DFT results

According to DFT (r2SCAN), O replacing N (site 6 of 6) in indium gallium nitride In₅GaN₆ [Cm] (16.7% O) has an a of 12.96 Å, a length of lattice vector b of 3.504 Å, a c-axis length of 8.271 Å, a mean dopant–neighbour distance over the 4 closest atoms of 2.176 Å and a relative change in mean atomic volume of 1.979 %.
At the DFT (r2SCAN) level, the barium palladium phosphide BaPdP [P6̄m2] shows an a of 4.206 Å, a c-axis length of 4.782 Å, a crystal density of 6.227 g/cm^3, a mean nearest-neighbor separation of 2.755 Å and a shortest interatomic distance of 2.428 Å.
According to DFT (r2SCAN), Ga replacing Sn (site 2 of 4) in Sn₄GeSi₇ [P1] (1 in 12) has an a of 4.035 Å, a length of lattice vector b of 8.250 Å, a c-axis length of 9.273 Å, a mean dopant–neighbour distance over the 4 closest atoms of 2.557 Å and a relative change in mean atomic volume of -1.361 %.
According to HSE06+D3, CuBiSeTe [R3̄m] has an a of 4.224 Å, a c-axis length of 41.66 Å, a crystal density of 7.416 g/cm^3, a mean nearest-neighbor separation of 2.720 Å and an average layer spacing d_avg of 13.88 Å.
According to DFT (r2SCAN), Pt5Ag3 [C2/m] has an a of 12.22 Å, a length of lattice vector b of 2.778 Å and a c-axis length of 9.418 Å.
According to DFT (r2SCAN), intermetallic Pd₁₄CuBi [Amm2] has an a of 9.105 Å, a length of lattice vector b of 5.631 Å and a c-axis length of 9.538 Å.
At the DFT (r2SCAN) level, Zr₄AlC₂Sb [P6̄m2] shows an a of 3.376 Å and a c-axis length of 14.33 Å.
At the DFT (r2SCAN) level, Bi replacing Te in Cd₃S₂Te [Fdd2] (1 in 4) shows an a of 8.664 Å, a length of lattice vector b of 26.08 Å, a c-axis length of 12.10 Å, a mean dopant–neighbour distance over the 4 closest atoms of 2.861 Å and a relative change in mean atomic volume of 0.545 %.